Simulation summary

Ga-Zn-O in the amorphous phase (Ga:Zn at. ratio 1:1), O atom (bonded to 1 Ga and 3 Zn; 2.31 Å from the defect) at interstitial H (charge -1; as H on metal; nearest metals Ga at 1.5 Å, Zn at 2.1 Å, Ga at 2.7 Å, Zn at 2.9 Å and Ga at 3.1 Å) by LAK on r²SCAN geometries (remark: such values missed their lab check; a learned potential made the glass; usually not the lowest form at this charge) → quadrupole coupling C_Q of ¹⁷O -2.26 MHz
MoCl5 adsorbed on the hydroxylated monoclinic HfO2 (001) surface (7.6 bridging OH/nm²), 0.95 intact molecules per nm² by ωB97M-V//r²SCAN+rVV10 (remark: not checked against measurements; at best metastable, as a reacted form is lower in r2SCAN+rVV10) → adsorption energy (negative if bound) -2.38 eV
clean bixbyite Y2O3(111) surface, Cl atom (bonded to 3 Y of the surface) of reacted HCl (split into Cl (on Y) and H (on O)), surface coverage 0.52 nm⁻² by HSE06 ΔSCF on r²SCAN+rVV10 geometries (remark: not checked against measurements; other products may be lower) → core-level Cl 2p3/2 binding-energy shift (relative to Cl bonded to H in gaseous HCl) -4.03 eV
rutile SnO2 [P42/mnm], N substituting for O complexed with Zn substituting for Sn, most stable geometry for each charge state by r2SCAN (remark: not checked against measurements) → relaxation volume (charge +3, Fermi level at the valence band top) 7.5 Å³, relaxation volume (charge +3, Fermi level at the conduction band bottom) 33.2 Å³, slope of the formation energy with tensile biaxial strain in the (001) plane (charge +3, Fermi level at the valence band top) -114 meV/%, slope of the formation energy with tensile strain under uniaxial stress along [100] (charge +3, Fermi level at the valence band top, minimum over orientations) -43 meV/%, slope of the formation energy with tensile strain under uniaxial stress along [100] (charge +3, Fermi level at the valence band top, maximum over orientations) -3 meV/%
the reaction SiF3N(CH3)2* → N(CH3)2* + SiF3* on Si/Ti-terminated Ti5Si3(0001) by optB88-vdW//rev-vdW-DF2 (remark: the same calculation in rev-vdW-DF2 missed its lab check; the program warned about an electronic state) → activation barrier from the adsorbed reactant 0.53 eV, energy of the transition state relative to the gas-phase reactant -1.59 eV
TiO2/HfO2 superlattice (rutile phase, (100) stacking), sublayers of 7 and 1 cation planes, respectively, stress-free P2/m structure by r²SCAN+rVV10 (remark: not checked against measurements; the rutile cell can't hold a distortion that may lower it) → share of O in the valence band edge 0.98, share of Ti in the conduction band edge 0.95
aluminum nitride AlN, C substituting for N complexed with Zn substituting for Al, most stable geometry for each charge state by r2SCAN (remark: the spin is unsure; not checked against measurements) → lowest principal value of the elastic dipole (positive if it expands the crystal) (charge 0) 2.5 eV, middle principal value of the elastic dipole (positive if it expands the crystal) (charge 0) 11.1 eV, highest principal value of the elastic dipole (positive if it expands the crystal) (charge 0) 12.9 eV
the reaction AlCl2F* → AlCl2* + F* on Al-terminated NiAl(100) by RPBE//rev-vdW-DF2 (remark: this method puts whole depositions too far uphill) → reaction energy (each species adsorbed separately) 0.02 eV
clean monoclinic ZrO2(-111) surface, O atom (bonded to O, and to O of the surface) of intact adsorbed O3, surface coverage 0.75 nm⁻² by HSE06 ΔSCF on r²SCAN+rVV10 geometries (remark: its lab check passed, but had no case like this; less sure, as electrons probably drifted into a level that the hole pulls down) → core-level O 1s binding energy (from the vacuum level of the adsorbate-free surface, calibrated to one measured line) 540.17 eV, core-level O 1s binding-energy shift (relative to the substrate's own line) 4.99 eV
In-Zn-O in the amorphous phase (In:Zn at. ratio 1:3), O atom (neighbours Zn at 1.95 Å (which has 5 O), Zn at 2.00 Å (4 O), In at 2.11 Å (5 O), In at 2.28 Å (5 O); 3.44 Å from the defect) at an O vacancy holding one H (charge -1; as H on metal; the missing O was bonded to 1 In and 3 Zn; nearest metals Zn at 1.9 Å, Zn at 2.0 Å, Zn at 2.1 Å, In at 2.2 Å and Zn at 3.1 Å) by r2SCAN (remark: such values missed their lab check; a learned potential made the glass; it may ionize in a larger cell; metals trap two of the electrons, and in HSE06 such forms are almost never as stable as charge +1) → quadrupole coupling C_Q of ¹⁷O 1.88 MHz, field-gradient asymmetry η 0.28
magnesium oxide MgO, Pb substituting for Mg, [defect] = 1×10²⁰ cm⁻³, q = +2, ignoring scattering from mobile carriers by PBEsol (partly with r²SCAN force constants) + T-matrix and Boltzmann transport (remark: the same calculation in r2SCAN missed its lab check on dopants that give free carriers) → mean phonon-defect scattering rate from the mass change alone (2 THz) 17 ns⁻¹, mean phonon-defect scattering rate from the mass change alone (3 THz) 710 ns⁻¹, mean phonon-defect scattering rate from the mass change alone (4 THz) 130 ns⁻¹, mean phonon-defect scattering rate from the mass change alone (6 THz) 42 ns⁻¹, mean phonon-defect scattering rate from the mass change alone (8 THz) 25 ns⁻¹, mean phonon-defect scattering rate from the mass change alone (12 THz) 20 ns⁻¹
bixbyite In2O3 [Ia-3], Co on In's site, on the In site with 6 O neighbours at a mean 2.18 Å, net spin 1 μB at charge +1 and 2 μB at charge 0, in a metastable form at charge 0 by HISS (remark: a lower electronic state was found; such values missed their lab check) → relaxation energy (charge +1, from the geometry of charge 0) 1.00 eV, Huang Rhys factor (charge +1, from the geometry of charge 0) 23, effective phonon energy (charge +1, along the +1/0 configuration coordinate) 39 meV, relaxation energy (charge 0, from the geometry of charge +1) 1.15 eV, Huang Rhys factor (charge 0, from the geometry of charge +1) 30, effective phonon energy (charge 0, along the +1/0 configuration coordinate) 34 meV
Ru on Te's site in free-standing monolayer 2H-MoTe2 by HSE06 (remark: a hybrid suits the metal reservoir poorly; not checked against measurements) → formation energy when neutral (from hcp Ru and solid Te) 3.46 eV
argutite (GeO2), Hg substituting for Ge, charge +1, spin 1/2, about D2h symmetry, nucleus: O with 3 Ge at 1.86 to 1.89 Å, 4.38 Å from the atom with the most spin, mean of 2 alike by HSE06 → isotropic ¹⁷O hyperfine coupling a -12.5 MHz, axial ¹⁷O hyperfine coupling b (A∥ = a + 2b) -7.23 MHz, quadrupole coupling eQVzz/h of ¹⁷O 8.14 MHz, field-gradient asymmetry η 0.12, net spin on the atom (in its Voronoi cell) 0.039 electrons, net s spin on the atom (in its PAW sphere) 0.002 electrons
V_Si near the SiO2/Si(111) interface, Si side of interface 2, 4.7 Å in, site bound to 4 Si by HSE06 (remark: one site in one model; one charge is only metastable; this method missed its lab check) → transition level above valence band of Si (+1/0) -0.10 eV, transition level below conduction band of Si (+1/0) 1.23 eV, transition level above valence band of amorphous SiO2 (+1/0) 3.55 eV, transition level below conduction band of amorphous SiO2 (+1/0) 3.92 eV, transition level above valence band of Si (-1/-2) 1.33 eV, transition level below conduction band of Si (-1/-2) -0.21 eV
rutile (TiO2), Ga substituting for Ti complexed with the H interstitial, charge 0, C1 symmetry, local vibrational mode: the 2nd highest of 2, a bend or wag of H across its bond to O by r2SCAN (remark: the perfect host has unstable modes in r2SCAN) → isotope shift of the harmonic wavenumber (¹⁸O in place of ¹⁶O at an O 0.98 Å from the defect's H) -1.8 cm-1